Calculated properties

When oxygen vacancy (V_O) in amorphous indium zinc oxide with In:Zn = 2:1 (number of atoms: 168, sample index: 1) is calculated with HSE06 (relaxed in HSE06) + transition-state theory with r²SCAN prefactors (remark: a learned potential made the glass; not checked against measurements), the Arrhenius activation energy of the defect diffusivity (q = +2, 100–400 °C) is 0.85 eV and the log10 of the pre-exponential factor of the diffusion coefficient in cm²/s, q = +2, from 100 to 400 °C is -0.4.
When In impurity at the Σ9 (221)[1-10] symmetric tilt grain boundary in face-centered cubic Cu (solute coverage of one atom per 0.77 nm²) is calculated with r2SCAN meta-GGA (remark: only its sign was checked against measurements), the change in Griffith work of interfacial separation per solute atom (Rice-Wang, negative if embrittling), solute kept at the site where cleavage finds it is -0.85 eV and the work of separation with solute minus that without, per area (solute not moved to another surface site after cleavage) is -0.18 J/m².
When an O atom (in C4H8O; bonded to C, and to Si of the surface; accepting an H bond from O) of reacted butanal (inserted into a surface Si-O bond) on non-crystalline SiO₂ carrying 4.1 OH per nm² of surface (adsorption density 0.69 nm⁻²) is calculated with HSE06 ΔSCF on r²SCAN+rVV10 geometries (remark: its lab check passed, but had no case like this; one small patch, and a learned potential made the glass; the surface is metastable, as it has a lower form; other products may be lower), the oxygen 1s ionisation energy referred to the adsorbate-free surface's vacuum level after calibration against a single measured line is 538.45 eV and the O 1s chemical shift referenced to the substrate's own O 1s line is 0.28 eV.
When the isolated neutral Sr–Te diatomic system (state: lowest found, energy reference: free atoms) is calculated with scalar-relativistic r²SCAN (remark: not checked against measurements), the V(r = 0.7 Å) is 996.1 eV, the V(r = 0.8 Å) is 602.8 eV, the V(r = 0.9 Å) is 379.6 eV, the V(r = 1 Å) is 250.0 eV, the V(r = 1.1 Å) is 170.1 eV and the V(r = 1.2 Å) is 117.9 eV.
When W replacing In complexed with the In vacancy in GaInO₄Zn [P2/m] (cation-ordered cell, minimum-energy defect configuration for every charge state) is calculated with HSE06 hybrid DFT (remark: the supercell may bias an open shell's anisotropy; not checked against measurements), the slope of defect formation energy vs. (001) biaxial tensile strain, charge state -1, Fermi level at VBM is 85 meV/% and the formation energy strain slope, uniaxial tension ∥ [100], q = -1, E_F − E_VBM = 0 is 22 meV/%.
We ran DFT (PBEsol) on Hf₀.₅Zr₀.₅O₂ in the tetragonal P42/nmc phase with 6.25% cerium substitution on the cation sublattice (in-plane lattice fixed to the polar phase's (111) plane at -2% biaxial strain, most stable orientation of this phase, one Hf₁₅Zr₁₅Ce₂O₆₄ special quasirandom structure) (remark: the same calculation in r2SCAN+rVV10 missed its lab check; the tetragonal cell is distorted, and is tetragonal only on average) and found that its film energy relative to the polar orthorhombic phase (Pca2_1) film is 6.6 meV per formula unit.
When the gas-phase reaction B(iBu)Cl2 → BHCl2 + Me2C=CH2 is calculated with transition-state theory on PBE0-D3(BJ) (remark: not checked against measurements; the saddle lies below the separated products), the log10 of the high-pressure-limit rate constant in s⁻¹ at 200 °C is -2.2, the log10 of the high-pressure-limit rate constant in s⁻¹ at 300 °C is 0.4 and the log10 of the high-pressure-limit rate constant in s⁻¹ at 400 °C is 2.3.
When the cleavage of one O atom from adsorbed HCHO to form CH₂* and O* on the Sc/Si termination of ScSi(010) (axes chosen so that c < a < b) is calculated with harmonic transition-state theory on optB88-vdW//rev-vdW-DF2 (remark: the same calculation in rev-vdW-DF2 missed its lab check on barriers), the log10 of the forward rate coefficient in s⁻¹ at 200 °C is 2.1, the log10 of the forward rate coefficient in s⁻¹ at 300 °C is 4.1, the log10 of the forward rate coefficient in s⁻¹ at 400 °C is 5.5 and the log10 of the reactive sticking probability at 300 °C is 0.0.
When the reaction Si3H8(g) → Si2H5* + SiH3* (dissociative adsorption) at two top atoms that surface each other across a trough (bare Si and bare Si) on hydrogen-passivated silicon (110) surface outside the reaction site (cell cross-section 1.25 nm² parallel to the surface) is calculated with rev-vdW-DF2//r²SCAN+rVV10 (remark: r2SCAN+rVV10 missed its lab check on barriers), the barrier height referenced to the adsorbed state is 0.47 eV, the energy of the transition state above the separated reactants is -0.09 eV, the barrier for the reverse reaction is 2.42 eV and the overall energy barrier (largest rise from any state to a later one) is 0.47 eV.
We ran RPBE//rev-vdW-DF2 on the reaction CH3CH2CH2C* → CH3CH2CHC* + H* on Si-terminated ZrSi2(021) (axes c < a < b) (remark: not checked against measurements) and found that its ΔE_r (each adsorbed species calculated separately) is 0.33 eV.
When the reaction Al(CH3CH(CH2)CH3)3* → Al(CH3CH(CH2)CH3)2* + CH3CH(CH2)CH3* on Al-terminated Al3Ti(110) is calculated with r²SCAN+rVV10//rev-vdW-DF2 (remark: this method puts whole depositions too far uphill), the ΔE_r (each adsorbed species calculated separately) is -0.34 eV.
We ran DFT-LDA on Al-doped rutile TiO₂ with 2 Al replacing Ti and 1 O vacancy per 16 formula units (lowest arrangement found, (110) film strained 50% of the way to the lattice of RuO2, space group Cm) (remark: not checked against measurements; the rutile cell can't hold a distortion that may lower it; for one orientation of the dopants) and found that its strain energy with respect to the stress-free structure is 25.8 meV per formula unit, its mean in-plane stress σ_∥ (tension positive) is 3.8 GPa, its ε_in-plane imposed through the basal lattice constant (tensile strain positive) is -1.17 % and its in-plane misfit strain from the c lattice constant (tensile positive) is 2.83 %.